Simulation summary

Calculations on the dilute B_{Ge} defect in trigonal CoMnGe (space group P3m1) with DFT-r2SCAN yield an enthalpy of solution at saturation of 0.31 eV and a change in volume on solute incorporation of -7.2 Å³ per solute atom.